## Ag2MoS4 (I-42m)
r2SCAN results
density: 4.17 g cm⁻³
E_coh: 3.67 eV per atom